crystal  space group  case  method  superconducting transition temperature from anisotropic Eliashberg theory in r2SCAN, including any correction for spin-orbit coupling [K]
antiperovskite InLa<sub>3</sub>O  -  spin-orbit: if heavy  anisotropic Eliashberg theory in r²SCAN  0.0
AlSc<sub>3</sub>B  Pm-3m  spin-orbit: if heavy  anisotropic Eliashberg theory in r²SCAN  8.4
scandium monosulphide (ScS)  P6<sub>3</sub>/mmc  spin-orbit: if heavy  anisotropic Eliashberg theory in r²SCAN  2.7
InZn<sub>2</sub>Ti  P4/mmm  -  anisotropic Eliashberg theory in r²SCAN  0.0
Ti3Ru3AsP2  P3  spin-orbit: if heavy  anisotropic Eliashberg theory in r²SCAN  24.1
Nb<sub>2</sub>ZrC<sub>3</sub>  Immm  spin-orbit: if heavy  anisotropic Eliashberg theory in r²SCAN  9.6
Y2AgSi3  P-6m2  spin-orbit: if heavy  anisotropic Eliashberg theory in r²SCAN  2.5
cobalt digermanide (CoGe<sub>2</sub>)  Cmce  -  anisotropic Eliashberg theory in r²SCAN  0.0
nickel digermanide (NiGe<sub>2</sub>)  Fm-3m  spin-orbit: if heavy  anisotropic Eliashberg theory in r²SCAN  0.4
MoTi<sub>4</sub>C<sub>5</sub>  I4/m  spin-orbit: if heavy  anisotropic Eliashberg theory in r²SCAN  6.3
Sc2Tc3Si  R-3m  spin-orbit: if heavy  anisotropic Eliashberg theory in r²SCAN  0.6
InCdNi<sub>2</sub>  Fm-3m  spin-orbit: if heavy  anisotropic Eliashberg theory in r²SCAN  0.0
NaC<sub>6</sub>  P2/m  spin-orbit: if heavy  anisotropic Eliashberg theory in r²SCAN  40.6
CoSc<sub>3</sub>C<sub>4</sub>  Immm  spin-orbit: if heavy  anisotropic Eliashberg theory in r²SCAN  0.7
molybdenum diboride (MoB<sub>2</sub>)  R-3m  spin-orbit: if heavy  anisotropic Eliashberg theory in r²SCAN  7.2
BaGeSi  I4<sub>1</sub>md  spin-orbit: if heavy  anisotropic Eliashberg theory in r²SCAN  2.0
BeNb<sub>5</sub>Si<sub>2</sub>  I4/mcm  spin-orbit: if heavy  anisotropic Eliashberg theory in r²SCAN  8.4
Ti2MoC2N  P63/mmc  spin-orbit: if heavy  anisotropic Eliashberg theory in r²SCAN  20.9
Ti2AlC MAX phase  P63/mmc  -  anisotropic Eliashberg theory in r²SCAN  0.0
TiNb2C3  I41/amd  -  anisotropic Eliashberg theory in r²SCAN  6.7
Sc<sub>5</sub>SiSe<sub>4</sub>  I4/m  -  anisotropic Eliashberg theory in r²SCAN  0.1
Tc<sub>4</sub>MoSi<sub>3</sub>  I4/mcm  spin-orbit: if heavy  anisotropic Eliashberg theory in r²SCAN  15.1
Sc2NbC2Se  P-3m1  spin-orbit: if heavy  anisotropic Eliashberg theory in r²SCAN  1.4
titanium digermanide (TiGe<sub>2</sub>)  P6<sub>2</sub>22  spin-orbit: if heavy  anisotropic Eliashberg theory in r²SCAN  0.3
Ti5C4H  C2/m  -  anisotropic Eliashberg theory in r²SCAN  0.0
Ba3Al3Ge2Si  P-62m  spin-orbit: if heavy  anisotropic Eliashberg theory in r²SCAN  8.8
Pd<sub>3</sub>H<sub>2</sub>  R-3c  spin-orbit: if heavy  anisotropic Eliashberg theory in r²SCAN  0.8
ordered Ga<sub>0.25</sub>Al<sub>0.75</sub>  Pm-3m  spin-orbit: if heavy  anisotropic Eliashberg theory in r²SCAN  2.0
Zr<sub>2</sub>YN<sub>3</sub>  P-3m1  spin-orbit: if heavy  anisotropic Eliashberg theory in r²SCAN  6.5
TiV4C5  R-3m  spin-orbit: if heavy  anisotropic Eliashberg theory in r²SCAN  10.4
AgK<sub>3</sub>  C2/m  spin-orbit: if heavy  anisotropic Eliashberg theory in r²SCAN  0.0
trigonal dititanium carbide  R-3m  spin-orbit: if heavy  anisotropic Eliashberg theory in r²SCAN  0.6